## clean W(110) surface, isopropoxodimethylaluminium adsorbed on a full inhibitor layer of bis(dimethylamino)dimethylsilane (bound by SiMe2(NMe2)2 → SiC4H12N* + C2H6N*; 1.3 per nm²), cell footprint 1.48 nm²
rev-vdW-DF2//r2SCAN+rVV10 results
remark: not checked against measurements
adsorption energy for molecular (undissociated) adsorption, negative if favourable: -0.51 eV

## a-Al₂O₃ (7.2 OH/nm²), CF3COOH adsorbed, cell footprint 1.11 nm²
HSE06-D3(BJ)//r2SCAN+rVV10 results
remark: not checked against measurements; one patch of a glass that a learned potential made; the slab has a lower form
adsorption energy for molecular (undissociated) adsorption, negative if favourable: -1.27 eV

## bare TiN(100), tetrakis(dimethylamido)zirconium adsorbed on a full inhibitor layer of butanethiol (bound by BuSH → C4H9S* + ½ H2; 5.6 per nm²), less one molecule per cell,, 1.78 nm² cell
rev-vdW-DF2//r2SCAN+rVV10 results
remark: not checked against measurements; its electronic state is in doubt; the reference layer relaxed to a lower form
adsorption energy for molecular (undissociated) adsorption, negative if favourable: -0.54 eV

## a-SiO₂ (4.1 OH/nm²), trichloro(cyclopentadienyl)hafnium adsorbed on a full inhibitor layer of acetic acid (bound by AcOH + OH* → C2H3O2* + H2O; 3.4 per nm²), cell footprint 1.45 nm²
r2SCAN+rVV10 results
remark: not checked against measurements; one patch of a glass that a learned potential made; the slab has a lower form
adsorption energy for molecular (undissociated) adsorption, negative if favourable: -0.92 eV

## clean Ru(0001) surface, (cyclopentadienyl)tris(dimethylamido)hafnium adsorbed on a full inhibitor layer of benzotriazole (bound by benzotriazole → C6H5N3*; 1.9 per nm²), less one molecule per cell,, cell footprint 1.57 nm²
optB88-vdW//r2SCAN+rVV10 results
remark: not checked against measurements
adsorption energy for molecular (undissociated) adsorption, negative if favourable: -1.30 eV

## clean Mo(110) surface, bis(ethylcyclopentadienyl)ruthenium adsorbed on a full inhibitor layer of bis(dimethylamino)dimethylsilane (bound by SiMe2(NMe2)2 → SiC6H17N2* + ½ H2; 2.0 per nm²), cell footprint 1.54 nm²
r2SCAN+rVV10 results
remark: not checked against measurements
adsorption energy for molecular (undissociated) adsorption, negative if favourable: -0.79 eV

## a-HfO₂ (6.7 OH/nm²), tetrakis(dimethylamido)hafnium adsorbed on a full inhibitor layer of trimethoxy(propyl)silane (bound by Si(nPr)(OMe)3 + H* → SiC5H13O2* + CH4O; 2.5 per nm²), less one molecule per cell,, cell footprint 1.19 nm²
r2SCAN+rVV10 results
remark: not checked against measurements; one patch of a glass that a learned potential made
adsorption energy for molecular (undissociated) adsorption, negative if favourable: -0.93 eV

## amorphous Si₃N₄ with surface densities of 4.3 NH₂ and 4.3 NH per nm², (cyclopentadienyl)tris(dimethylamido)hafnium adsorbed on a full inhibitor layer of trichloro(propyl)silane (bound by Si(nPr)Cl3 + H* → SiC3H7Cl2* + HCl; 2.6 per nm²), less one molecule per cell,, cell footprint 1.16 nm²
optB88-vdW//r2SCAN+rVV10 results
remark: not checked against measurements; one patch of a glass that a learned potential made; the slab has a lower form
adsorption energy for molecular (undissociated) adsorption, negative if favourable: -0.98 eV